Simulation summary

At the rev-vdW-DF2 level, the reaction Ir(CH2CHCH2)3* → Ir(CH2CHCH2)2(CH2CCH2)* + H* on Ir(211) precovered with 7.7 CO per nm² (1.82 nm² cell) (remark: this method missed its lab check on clean surfaces' barriers) shows a forward activation barrier from the adsorbed reactant of 0.91 eV and a difference in gas-referenced transition-state energy between the covered and clean surfaces (covered − clean) of 2.70 eV. At the rev-vdW-DF2 level, isomerization of the cyclic adsorbate cyclo[C(O)CHCHCHCHCH]* to ring-opened CHCHCHCHCHCO* on Rh(100) (remark: this method missed its lab check) shows a forward activation barrier from the adsorbed reactant of 1.03 eV. According to r2SCAN+rVV10//rev-vdW-DF2, the conversion of surface-bound CH₃CH(CH₃)OH to surface-bound CH₃C(CH₃)OH and one H adatom on Ru(0001) with acac preadsorbed at an areal density of 2.5 nm⁻² (1.59 nm² cell, acac: acetylacetonate) (remark: the same calculation in rev-vdW-DF2 missed its lab check on clean surfaces' barriers; the barrier may be too high, as the path starts above the reactants' lowest state) has a forward activation barrier from the adsorbed reactant of 1.38 eV and a transition-state level on the energy profile, with the gas-phase reactant as zero of 0.50 eV. According to rev-vdW-DF2, the reaction MoO2(acac)2* → MoO2(CH3C(O)CHC(CH2)O)(acac)* + H* on Mo(321) precovered with 7.8 O per nm² (1.67 nm² cell, acac: acetylacetonate) (remark: this method missed its lab check on clean surfaces' barriers) has a forward activation barrier from the adsorbed reactant of 0.37 eV and a transition-state level on the energy profile, with the gas-phase reactant as zero of -3.19 eV. According to rev-vdW-DF2, the cleavage of CH₃C(CH)NC(CH₂)NC(CH₂)CH₂* into CH₃C(C)NC(CH₂)NC(CH₂)CH₂* and H* on Al/Cu-terminated η2-CuAl(001) (setting with b shortest and a longest) (remark: this method missed its lab check) has a forward activation barrier from the adsorbed reactant of 1.39 eV. According to optB88-vdW//rev-vdW-DF2, the elementary step *NO → *N + *O on the Al/Ru-terminated (110) surface of RuAl (remark: the same calculation in rev-vdW-DF2 missed its lab check) has a forward activation barrier from the adsorbed reactant of 0.19 eV.